formula; symmetry; system; theory; remark; result
TiW₂; Cmme, orthorhombic; -; PBEsol+DMFT; -; "largest lasting moment of a d shell in the paramagnet 0.266 μB; largest instantaneous moment of a d shell 1.658 μB; mass enhancement of the quasiparticles 1.161"
RbVCl3; P63/mmc; -; PBEsol+DMFT; not the ground state; "largest lasting moment of a d shell in the paramagnet 2.909 μB; largest instantaneous moment of a d shell 3.002 μB"
RbMoSeO₆; P312, trigonal; +3% strain along the [11-20] axis, no transverse cell relaxation; PBEsol+DMFT; -; "largest lasting moment of a d shell in the paramagnet 0.171 μB; largest instantaneous moment of a d shell 1.580 μB; mass enhancement of the quasiparticles 1.176"
BaIrRhO₆; P312, trigonal; -1% [0001] uniaxial strain; PBEsol+DMFT; -; "largest lasting moment of a d shell in the paramagnet 0.000 μB; largest instantaneous moment of a d shell 1.277 μB; mass enhancement of the quasiparticles 1.013"
Rb₂VCl₃F; Immm, orthorhombic; +0.8% [001] uniaxial strain; PBEsol+DMFT; not the ground state; "largest lasting moment of a d shell in the paramagnet 2.970 μB; largest instantaneous moment of a d shell 3.021 μB"
NbCoNiAl; F-43m, cubic; +2% strain along the [111] axis, no transverse cell relaxation; PBEsol+DMFT; -; "largest lasting moment of a d shell in the paramagnet 0.500 μB; largest instantaneous moment of a d shell 1.725 μB; mass enhancement of the quasiparticles 1.592"
FeV₂S₆; C2/m, monoclinic; -; PBEsol+DMFT; -; "largest lasting moment of a d shell in the paramagnet 0.354 μB; largest instantaneous moment of a d shell 1.776 μB; mass enhancement of the quasiparticles 1.256"
Ti₆HfNb₂In₃; Cmmm, orthorhombic; -; PBEsol+DMFT; -; "largest lasting moment of a d shell in the paramagnet 0.196 μB; largest instantaneous moment of a d shell 1.745 μB; mass enhancement of the quasiparticles 1.174"
Li₂RuGa₃; R-3m, rhombohedral; -; PBEsol+DMFT; -; "largest lasting moment of a d shell in the paramagnet 0.056 μB; largest instantaneous moment of a d shell 1.452 μB; mass enhancement of the quasiparticles 1.056"
TiTaWAl; P4mm; -; PBEsol+DMFT; -; "largest lasting moment of a d shell in the paramagnet 0.083 μB; largest instantaneous moment of a d shell 1.606 μB; mass enhancement of the quasiparticles 1.042"
BaRhGa₃; I4mm, tetragonal; -; PBEsol+DMFT; -; "largest lasting moment of a d shell in the paramagnet 0.047 μB; largest instantaneous moment of a d shell 1.125 μB; mass enhancement of the quasiparticles 1.034"
TiSiSb; P4/nmm; -; PBEsol+DMFT; -; "largest lasting moment of a d shell in the paramagnet 0.103 μB; largest instantaneous moment of a d shell 1.646 μB; mass enhancement of the quasiparticles 1.115"
W₂MoS₅Te; Cm, monoclinic; -; PBEsol+DMFT; -; "largest lasting moment of a d shell in the paramagnet 0.090 μB; largest instantaneous moment of a d shell 1.730 μB"
Mo; Im-3m; +1.6% biaxial strain in the (111) plane; PBEsol+DMFT; -; "largest lasting moment of a d shell in the paramagnet 0.082 μB; largest instantaneous moment of a d shell 1.754 μB; mass enhancement of the quasiparticles 1.103"
YCoAl₅; P4/mmm, tetragonal; +3% strain along the [100] axis, no transverse cell relaxation; PBEsol+DMFT; -; "largest lasting moment of a d shell in the paramagnet 0.057 μB; largest instantaneous moment of a d shell 1.330 μB; mass enhancement of the quasiparticles 1.097"
Zn₂CoNi; C2/m, monoclinic; -; PBEsol+DMFT; -; "largest lasting moment of a d shell in the paramagnet 0.682 μB; largest instantaneous moment of a d shell 1.495 μB; mass enhancement of the quasiparticles 2.076"
SrMnGe; P4/nmm; -2% uniaxial strain along [001]; PBEsol+DMFT; -; "largest lasting moment of a d shell in the paramagnet 2.589 μB; largest instantaneous moment of a d shell 3.015 μB"
Mn₂SnS₄; Cmmm, orthorhombic; [010], [100] shear strain component = +2.25%; PBEsol+DMFT; -; "largest lasting moment of a d shell in the paramagnet 4.779 μB; largest instantaneous moment of a d shell 4.801 μB"
SrPbFeNbO₆; F-43m, cubic; -; PBEsol+DMFT; not the ground state; "largest lasting moment of a d shell in the paramagnet 4.669 μB; largest instantaneous moment of a d shell 4.700 μB"
BaRhO₆I; P312, trigonal; [11-20], [0001] shear strain component = +6.75%; PBEsol+DMFT; -; "largest lasting moment of a d shell in the paramagnet 0.000 μB; largest instantaneous moment of a d shell 1.048 μB"
CaLu₂Ru; P4/mmm, tetragonal; -; PBEsol+DMFT; -; "largest lasting moment of a d shell in the paramagnet 0.030 μB; largest instantaneous moment of a d shell 1.436 μB; mass enhancement of the quasiparticles 1.020"
TaNb₂Al; P4/mmm, tetragonal; -; PBEsol+DMFT; -; "largest lasting moment of a d shell in the paramagnet 0.086 μB; largest instantaneous moment of a d shell 1.749 μB; mass enhancement of the quasiparticles 1.086"
L21 MnCo₂Sn; -; +3% (001) biaxial strain, out-of-plane dimension fixed; PBEsol+DMFT; -; "largest lasting moment of a d shell in the paramagnet 3.651 μB; largest instantaneous moment of a d shell 3.785 μB"
ZrVS₃Se; P3m1, trigonal; fixed ZrSnS₃Se cell; PBEsol+DMFT; -; "largest lasting moment of a d shell in the paramagnet 1.195 μB; largest instantaneous moment of a d shell 2.018 μB; mass enhancement of the quasiparticles 2.175"